{"compound": "monoclinic BiMg₂O₄", "space_group": "C2/m", "system": "neutral bismuth vacancy, Bi-rich", "method": "r²SCAN", "ΔE_f [eV]": 1.87}
{"compound": "tetragonal Pd₃Cu₃Ga₂", "space_group": "P-4m2", "system": "neutral gallium vacancy, Ga-rich", "method": "r²SCAN", "ΔE_f [eV]": 1.87}
{"compound": "orthorhombic Rb₂Cu₂ZrTe₄", "space_group": "C222", "system": "neutral copper vacancy, Cu-rich", "method": "r2SCAN+rVV10", "ΔE_f [eV]": 0.87}
{"compound": "tetragonal Cu₂HgSnTe₄", "space_group": "I-4", "system": "neutral mercury vacancy, Hg-rich", "method": "r2SCAN+rVV10", "ΔE_f [eV]": 0.71}